First-principles data

## NbGe<sub>2</sub> (P3<sub>2</sub>12, No. 153), Au substitutional on Ge (Au<sub>Ge</sub>), 1 in every 18 substituted
r2SCAN results
density of states within about 0.4 eV of the Fermi level: 0.323 states/eV per atom